Computed values

compound & space group & theory & result \\
\hline
AlAuHfNi & P3̄m1 & r2SCAN meta-GGA & elastic constant (C11) 273 GPa; elastic constant (C12) 115 GPa; elastic constant (C13) 102 GPa; elastic constant (C33) 258 GPa; elastic constant (C44) 72.0 GPa; elastic constant (C14) -21.4 GPa \\
Sr4MgGa2 & R-3m & r2SCAN meta-GGA & electrons per atom (filled shells, Ga 4s) 1.7; band centre from the Fermi level (filled shells, Ga 4s) -5.55 eV; electrons per atom (filled shells, Ga 4p) 3.5; band centre from the Fermi level (filled shells, Ga 4p) -0.81 eV \\
CuF₆InNi & P3̄1c & r2SCAN+U & states at the Fermi level 0.13 per eV per atom \\
AlIrO₄ & Cmmm & r2SCAN meta-GGA & cohesive energy with spin-orbit coupling 5.42 eV/atom \\
MgSe₂ & R3̄m & r2SCAN meta-GGA & electron effective mass 0.16 electron masses \\
CaPdGa2Al & Imm2 & r2SCAN meta-GGA & unscreened plasma energy of free electrons 6.05 eV; least unscreened plasma energy over polarisations 5.85 eV; lowest plasmon 13.39 eV; plasmonic quality −ε1/ε2 at 633 nm 0.49; sunlight absorbed by an opaque piece 35 %; daylight through a 10 nm film 27 % \\
InK₅Mo₄O₁₆ & C2/c & r2SCAN meta-GGA & field gradient Vzz (In) -3.98 ×10²¹ V/m²; field gradient's asymmetry (In) 0.01; quadrupole coupling size (In) 74.3 MHz; highest NQR line (In) 12.4 MHz \\
Mo₄Na₆O₁₈U & P1̄ & r2SCAN meta-GGA & energy above hull 15 meV/atom; cohesive energy 5.31 eV/atom; density 4.00 g/cm³; formation energy with spin-orbit coupling -2.362 eV/atom \\
F₃FeNa & Cmcm & r2SCAN+U & electron mass (along a) 0.56 m_e; electron mass (along b) 0.58 m_e; electron mass (along c) 0.64 m_e \\
S₂SrZn & Pnma & r2SCAN meta-GGA & bulk over shear modulus 1.85; longitudinal sound speed 4.51 km/s; transverse sound speed 2.53 km/s; mean sound speed 2.81 km/s; Debye temperature 292 K; minimum lattice thermal conductivity 0.64 W/(m K) \\
Ag₄SnTe₅ & I4/m & r2SCAN+rVV10 & mean Bader charge (Ag) 0.19 e; mean Bader charge (Sn) 0.78 e; mean Bader charge (Te) -0.31 e \\
La2MgZn4Ga3 & P-4m2 & r2SCAN meta-GGA & interband ε2 (3 eV) 15; interband ε2 (5 eV) 7.6 \\
GaNi₂Ta & Fm3̄m & r2SCAN meta-GGA & reflectance (450 nm) 44 %; reflectance (550 nm) 48 %; reflectance (633 nm) 40 %; reflectance (650 nm) 38 % \\
Zn2PdCl8 & C2/m & r2SCAN+rVV10 shifted to the HSE06 gap & refractive index at long wavelengths 2.45; electronic permittivity 5.98; refractive index at 589 nm 3.63; birefringence at long wavelengths 0.396; birefringence at 589 nm 1.262; onset of direct absorption at 1 per μm 2.18 eV \\
LaCu2As2O4Te2 & C2/m & r2SCAN meta-GGA & electrons per atom (filled shells, La 5d) 1.1; band centre from the Fermi level (filled shells, La 5d) -4.69 eV; electrons per atom (filled shells, La 4f) 0.2; band centre from the Fermi level (filled shells, La 4f) -3.53 eV; electrons per atom (filled shells, Cu 3d) 9.8; band centre from the Fermi level (filled shells, Cu 3d) -2.59 eV \\
Ag₂BiSe₄Sn & R3m & r2SCAN meta-GGA & resistivity times mean free path along worst axis 31.7 ×10⁻¹⁶ Ω m² \\
NaU2O2Br6 & Immm & HSE06 hybrid DFT & calculated least direct gap 1.41 eV \\
MgNi₁₄Ta & P4/mmm & r2SCAN meta-GGA & states at the Fermi level 0.91 per eV per atom \\
Cl₆NaPuRb & P3̄1c & r2SCAN+U & energy above hull 5 meV/atom; density 3.06 g/cm³ \\
CoGeLiZr & F4̄3m & r2SCAN meta-GGA & distance to the next valence band 0.00 eV \\
La₃O₁₂SrTi₄ & P1 & r2SCAN+U & calculated band gap 0.92 eV \\
Y3Rh9Sn3P2 & P-62m & r2SCAN meta-GGA & nearest neighbours (Rh–P) 2.39 Å; nearest neighbours (Rh–Sn) 2.71 Å; nearest neighbours (Y–Rh) 2.87 Å \\
AlGa₂Pt₄Sr & R3̄m & r2SCAN meta-GGA & reflectance (450 nm) 54 %; reflectance (550 nm) 65 %; reflectance (633 nm) 66 %; reflectance (650 nm) 66 % \\
AgRbS₂SeZr & P2₁/m & r2SCAN+rVV10 & formation energy -1.37 eV per atom \\